DFT results

Within DD-PBE0 on HSE06 geometries, the (Liᵢ–Cd_Ga) defect complex in wurtzite gallium mononitride [P6₃mc] (charge +1, spin 1/2, about Cs symmetry, nucleus: Ga with 4 N at 1.92 to 2.00 Å and 1 Li at 2.41 Å, 5.25 Å from the atom with the most spin, mean of 2 alike) is found to have a quadrupole coupling eQVzz/h of ⁶⁹Ga of 16.7 MHz and a net spin on the atom (in its Voronoi cell) of 0.002 electrons.